Simulation summary

1/2[1 -1 1](3 1 0) APB in OsAl (CsCl structure); r2SCAN meta-GGA; areal excess volume 0.09 Å; shortest Al-Al contact 2.74 Å; minimum Al-Os distance 2.52 Å; shortest Os-Os contact 2.60 Å